Task: estimate the PBEsol result for Ga2Al2Sb3P in P3m1 (remark: doubtful: the cell and its end members may not have kept one structure).
Answer: energy relative to the composition-weighted average of GaAlP2 and GaAlSb2 in their P3m1 forms 44.61 meV per atom